According to PBE, orthorhombic W<sub>2</sub>CoPtP<sub>2</sub>(1 0 0) surface (Pmn2<sub>1</sub>) (thickness t = 5.9 Å) has an average distance from each atom to its closest neighbor of 2.317 Å, a separation of the film's two opposite outermost atomic planes of 4.603 Å and a minimum atomic pair distance r<sub>min</sub> of 2.215 Å.
According to LDA, a neutral N vacancy defect (site 1 of 3) in monoclinic ordered Sc<sub>0.6</sub>In<sub>0.4</sub>N (C2/m) (relative to the pure elements, supercell of 30 atoms) (remark: doubtful: it includes the strain energy of another functional's geometry) has a formation enthalpy of 3.28 eV.
At the HSE06@PBE level, tetragonal K<sub>2</sub>PtH<sub>4</sub> (I4/mmm) shows a theoretical widest gap in the density of states around E<sub>F</sub> of 3.806 eV and a theoretical energy gap between occupied and unoccupied states of 3.806 eV.
At the HSE06@PBE level, a sheet of MgPbO2 (P4mm) (2 layers) shows a theoretical E<sub>gap</sub> of 3.29 eV.
According to HSE06, a thin film exposing the (111) face of Cs<sub>2</sub>GeCl<sub>6</sub> (thickness ~11 Å, Ag replacing the outermost Cs atoms) has an electron affinity (EA) of 5.30 eV.
At the r²SCAN level, neutral Cu in an interstitial position in monoclinic ordered Si<sub>2.5</sub>Ge<sub>0.5</sub>C<sub>2</sub> (Cm) (relative to the pure elements, supercell of 30 atoms) shows a formation enthalpy of 3.77 eV.
According to SevenNet-l3i5 (machine-learned potential), a Ga-for-Sn substitution in cubic MgCu<sub>4</sub>Sn (F-43m) (1 in every 4 substituted) has a substitution energy of 0.08 eV.
According to LDA, neutral antisite Ni on the S sublattice in tetragonal NiCo<sub>2</sub>S<sub>4</sub> (I4<sub>1</sub>/amd) (relative to the pure elements, supercell of 28 atoms) (remark: doubtful: it includes the strain energy of another functional's geometry) has a formation enthalpy of 4.22 eV.